Simulation summary

1. amorphous form of InGaZnO₄, O atom (bonded to 1 Ga and 3 Zn; 3.60 Å from the defect) at an O vacancy holding two H (charge 0; as two H on metals; the missing O was bonded to 1 Ga and 3 Zn; nearest metals Zn at 1.7 Å, Zn at 1.9 Å, Zn at 2.5 Å, Ga at 3.1 Å and In at 3.4 Å): HSE06 on r²SCAN geometries (remark: such values missed their lab check; a learned potential made the glass) ¹⁷O quadrupole coupling constant (C_Q) -2.68 MHz
2. amorphous SiO2 with 4.1 OH per nm², pentakis(dimethylamido)tantalum adsorbed on a full inhibitor layer of (dimethylamino)trimethylsilane (bound by SiMe3(NMe2) + H* → SiC3H9* + C2H7N; 2.8 per nm²), less one molecule per cell,, 1.45 nm² cell: HSE06-D3(BJ)//r²SCAN+rVV10 (remark: not checked against measurements; one patch of a glass that a learned potential made; the slab has a lower form) molecular ΔE_ads (negative for binding) -0.79 eV